Simulation summary

We ran r2SCAN+rVV10 on SSi2Te3Y6 [C2/m] and found that its formation enthalpy is -1.55 eV atom⁻¹.